DFT results

## alpha-quartz silicon(IV) oxide, complex formed by a gallium atom occupying a silicon lattice site and a gallium atom occupying a silicon lattice site (Ga_Si–Ga_Si), charge -1, spin 1/2, about C1 symmetry, nucleus: O with 1 Si at 1.59 Å and 1 Ga at 1.78 Å, 2.84 Å from the atom with the most spin
HSE06 hybrid DFT results
¹⁷O HFC principal value A_ii (lowest in magnitude): -1.30 MHz
¹⁷O A-tensor eigenvalue of intermediate magnitude: -1.36 MHz
¹⁷O principal hyperfine coupling constant (largest in magnitude): -12.7 MHz
core-polarization contribution to the ¹⁷O isotropic hyperfine coupling constant: 2.80 MHz

## m-zirconium(IV) oxide, complex formed by a carbon atom occupying an oxygen lattice site and a scandium atom occupying a zirconium lattice site (C_O–Sc_Zr), charge 0, spin 1/2, on the O site with 3 Zr at a mean 2.09 Å, about C1 symmetry, nucleus: O with 1 C at 1.41 Å, 1 Sc at 2.12 Å and 2 Zr at 2.14 to 2.76 Å, 1.41 Å from the atom with the most spin
HSE06 hybrid DFT results
remark: this charge is never the stable one
¹⁷O HFC principal value A_ii (lowest in magnitude): 5.92 MHz
¹⁷O A-tensor eigenvalue of intermediate magnitude: 7.97 MHz
¹⁷O principal hyperfine coupling constant (largest in magnitude): -37.8 MHz
core-polarization contribution to the ¹⁷O isotropic hyperfine coupling constant: 11.3 MHz

## beta-gallium sesquioxide, complex formed by an aluminum atom occupying a gallium lattice site and a magnesium atom occupying a gallium lattice site (Al_Ga–Mg_Ga), charge 0, spin 1/2, on the Ga site with 6 O at a mean 2.00 Å and the Ga site with 6 O at a mean 2.00 Å, about C1 symmetry, nucleus: O with 2 Ga at 1.81 to 1.82 Å and 1 Mg at 1.97 Å, 2.88 Å from the atom with the most spin
HSE06 hybrid DFT results
¹⁷O HFC principal value A_ii (lowest in magnitude): 0.34 MHz
¹⁷O A-tensor eigenvalue of intermediate magnitude: 0.49 MHz
¹⁷O principal hyperfine coupling constant (largest in magnitude): -14.1 MHz
core-polarization contribution to the ¹⁷O isotropic hyperfine coupling constant: 3.82 MHz

## monoclinic hafnium(IV) oxide, complex formed by a carbon atom occupying an oxygen lattice site and an indium atom occupying a hafnium lattice site (C_O–In_Hf), charge 0, spin 1/2, on the O site with 3 Hf at a mean 2.08 Å, about C1 symmetry, nucleus: O with 3 Hf at 2.13 to 2.18 Å and 1 In at 2.42 Å, 2.87 Å from the atom with the most spin
HSE06 hybrid DFT results
¹⁷O HFC principal value A_ii (lowest in magnitude): -2.56 MHz
¹⁷O A-tensor eigenvalue of intermediate magnitude: -2.80 MHz
¹⁷O principal hyperfine coupling constant (largest in magnitude): -10.7 MHz
core-polarization contribution to the ¹⁷O isotropic hyperfine coupling constant: 1.89 MHz

## alpha-aluminum(III) oxide, complex formed by a lanthanum atom occupying an aluminum lattice site and the oxygen self-interstitial (La_Al–O_i), charge -1, spin 1/2, about C1 symmetry, nucleus: O with 2 Al at 1.85 Å, 1 O at 1.87 Å and 1 La at 2.44 Å, part of the defect and with the most spin
HSE06 hybrid DFT results
remark: this charge is never the stable one
¹⁷O HFC principal value A_ii (lowest in magnitude): 21.5 MHz
¹⁷O A-tensor eigenvalue of intermediate magnitude: 22.4 MHz
¹⁷O principal hyperfine coupling constant (largest in magnitude): -244 MHz
core-polarization contribution to the ¹⁷O isotropic hyperfine coupling constant: 75.5 MHz

## hexagonal La2O3 in P-3m1, Ni on La's site, charge +1, spin 2, about Cs symmetry, nucleus: O with 1 Ni at 1.87 Å and 3 La at 2.52 to 2.62 Å, 1.87 Å from the atom with the most spin
HSE06 hybrid DFT results
remark: a lower, rearranged state exists
¹⁷O HFC principal value A_ii (lowest in magnitude): -3.60 MHz
¹⁷O A-tensor eigenvalue of intermediate magnitude: -11.9 MHz
¹⁷O principal hyperfine coupling constant (largest in magnitude): -20.0 MHz
core-polarization contribution to the ¹⁷O isotropic hyperfine coupling constant: 8.11 MHz

## cubic yttrium sesquioxide, complex formed by a germanium atom occupying an yttrium lattice site and a nitrogen atom occupying an oxygen lattice site (Ge_Y–N_O), charge -1, spin 1/2, on the Y site with 6 O at a mean 2.28 Å, about C1 symmetry, nucleus: O with 3 Y at 2.19 to 2.20 Å, 2.9 Å from the atom with the most spin
HSE06 hybrid DFT results
remark: this charge is never the stable one
¹⁷O HFC principal value A_ii (lowest in magnitude): -18.3 MHz
¹⁷O A-tensor eigenvalue of intermediate magnitude: -18.3 MHz
¹⁷O principal hyperfine coupling constant (largest in magnitude): -33.3 MHz
core-polarization contribution to the ¹⁷O isotropic hyperfine coupling constant: 3.73 MHz

## magnesium monoxide (MgO), complex formed by a scandium atom occupying a magnesium lattice site and the oxygen vacancy (Sc_Mg–V_O), charge 0, spin 1/2, about C2v symmetry, nucleus: O with 5 Mg at 2.03 to 2.14 Å and 1 Sc at 2.21 Å, 2.21 Å from the atom with the most spin, mean of 2 alike
HSE06 hybrid DFT results
¹⁷O HFC principal value A_ii (lowest in magnitude): -2.07 MHz
¹⁷O A-tensor eigenvalue of intermediate magnitude: -2.22 MHz
¹⁷O principal hyperfine coupling constant (largest in magnitude): -18.9 MHz
core-polarization contribution to the ¹⁷O isotropic hyperfine coupling constant: 3.35 MHz

## zinc monoxide (ZnO), complex formed by a silver atom occupying a zinc lattice site and the lithium interstitial (Ag_Zn–Li_i), charge +1, spin 1/2, about Cs symmetry, nucleus: O with 1 Li at 1.83 Å, 3 Zn at 1.98 to 2.03 Å and 1 Ag at 2.38 Å, 2.38 Å from the atom with the most spin, mean of 2 alike
HSE06 hybrid DFT results
¹⁷O HFC principal value A_ii (lowest in magnitude): -4.10 MHz
¹⁷O A-tensor eigenvalue of intermediate magnitude: -4.24 MHz
¹⁷O principal hyperfine coupling constant (largest in magnitude): -44.6 MHz
core-polarization contribution to the ¹⁷O isotropic hyperfine coupling constant: 11.5 MHz

## anatase TiO2 in I41/amd, Mn on Ti's site, charge +1, spin 2, about Cs symmetry, nucleus: O with 3 Ti at 1.92 to 2.00 Å, 4.27 Å from the atom with the most spin, mean of 2 alike
HSE06 hybrid DFT results
remark: a lower, rearranged state exists; a state with opposed spins is lower; the ground state is unsure
¹⁷O HFC principal value A_ii (lowest in magnitude): -0.40 MHz
¹⁷O A-tensor eigenvalue of intermediate magnitude: -0.42 MHz
¹⁷O principal hyperfine coupling constant (largest in magnitude): -5.30 MHz
core-polarization contribution to the ¹⁷O isotropic hyperfine coupling constant: 1.26 MHz

## tetragonal strontium titanium trioxide in I4/mcm, osmium atom occupying a titanium lattice site (Os_Ti), charge -1, spin 1/2, about C4h symmetry, nucleus: O with 2 Ti at 1.93 to 1.99 Å and 2 Sr at 2.68 to 2.69 Å, 4.46 Å from the atom with the most spin, mean of 4 alike
HSE06 hybrid DFT results
remark: some of the distortion may be the host's own
¹⁷O HFC principal value A_ii (lowest in magnitude): 0.05 MHz
¹⁷O A-tensor eigenvalue of intermediate magnitude: 0.09 MHz
¹⁷O principal hyperfine coupling constant (largest in magnitude): -1.71 MHz
core-polarization contribution to the ¹⁷O isotropic hyperfine coupling constant: 0.35 MHz

## α-quartz GeO2 in P3121, Hf on Ge's site next to a vacancy of Ge, charge -1, spin 1/2, about C1 symmetry, nucleus: O with 1 O at 1.31 Å and 1 Hf at 2.57 Å, part of the defect and with the most spin
HSE06 hybrid DFT results
¹⁷O HFC principal value A_ii (lowest in magnitude): 60.5 MHz
¹⁷O A-tensor eigenvalue of intermediate magnitude: 63.8 MHz
¹⁷O principal hyperfine coupling constant (largest in magnitude): -280 MHz
core-polarization contribution to the ¹⁷O isotropic hyperfine coupling constant: 95.5 MHz

## ordered Hf0.5Zr0.5O2 in Pc, rhodium atom occupying a hafnium lattice site (Rh_Hf), polar orthorhombic phase, Hf and Zr in alternate (001) planes, charge 0, spin 1/2, about C1 symmetry, nucleus: O with 1 Rh at 2.07 Å, 2 Zr at 2.13 to 2.25 Å and 1 Hf at 2.35 Å, 2.07 Å from the atom with the most spin
HSE06 hybrid DFT results
¹⁷O HFC principal value A_ii (lowest in magnitude): -10.1 MHz
¹⁷O A-tensor eigenvalue of intermediate magnitude: -11.2 MHz
¹⁷O principal hyperfine coupling constant (largest in magnitude): -59.4 MHz
core-polarization contribution to the ¹⁷O isotropic hyperfine coupling constant: 12.6 MHz

## zircon-type hafnium(IV) silicate, complex formed by a fluorine atom occupying an oxygen lattice site and the oxygen vacancy (F_O–V_O), charge -2, spin 1/2, about Cs symmetry, nucleus: O with 1 Si at 1.75 Å and 2 Hf at 2.08 to 2.20 Å, 3.91 Å from the atom with the most spin, mean of 2 alike
HSE06 hybrid DFT results
¹⁷O HFC principal value A_ii (lowest in magnitude): -20.3 MHz
¹⁷O A-tensor eigenvalue of intermediate magnitude: -20.8 MHz
¹⁷O principal hyperfine coupling constant (largest in magnitude): -25.3 MHz
core-polarization contribution to the ¹⁷O isotropic hyperfine coupling constant: 0.46 MHz

## rutile SnO2 in P42/mnm, Os on Sn's site, charge +3, spin 1/2, about D2h symmetry, nucleus: O with 3 Sn at 2.04 to 2.12 Å, 3.76 Å from the atom with the most spin, mean of 4 alike
HSE06 hybrid DFT results
¹⁷O HFC principal value A_ii (lowest in magnitude): -5.37 MHz
¹⁷O A-tensor eigenvalue of intermediate magnitude: -5.42 MHz
¹⁷O principal hyperfine coupling constant (largest in magnitude): -15.4 MHz
core-polarization contribution to the ¹⁷O isotropic hyperfine coupling constant: 2.58 MHz